We ran r2SCAN+rVV10 on rescaled r2SCAN geometries on Br bound to the Si vacancy in trinickel silicide (Ni3Si) (space group Pm-3m) (Br in 12-fold Ni coordination) (remark: not checked against measurements; the small cell strains the interstitial, raising its energy) and found that its interstitial Br–vacancy binding energy without zero-point correction (positive = attractive) is 6.88 eV and its vacancy trap binding energy for the bromine interstitial (attraction positive, r2SCAN ZPVE included) is 6.89 eV.
We ran PBEsol on rescaled r2SCAN geometries on Br trapped at a vacancy of Ta in TaN (space group P-6m2) (Br next to 6 N and 7 Ta) (remark: not checked against measurements; the small cell strains the interstitial, raising its energy) and found that its interstitial Br–vacancy binding energy without zero-point correction (positive = attractive) is 7.71 eV and its vacancy trap binding energy for the bromine interstitial (attraction positive, r2SCAN ZPVE included) is 7.73 eV.